Computed values

Q: What does r²SCAN molecular dynamics give for the recoil ejection of F from the surface of initially bare W(110), then modified (added F: 4.7 per nm²) (kick along the outward normal to the F atom, which has 3 F-W bonds to the surface and lies 0.12 Å below the highest atom, 0.85 nm² cell at 0 K) (remark: not checked against measurements)?
A: The estimated outward kinetic energy of the ejected F atom after a recoil of 5.452 eV is 0.17 eV and the estimated outward kinetic energy of the ejected F atom after a recoil of 7.541 eV is 2.29 eV.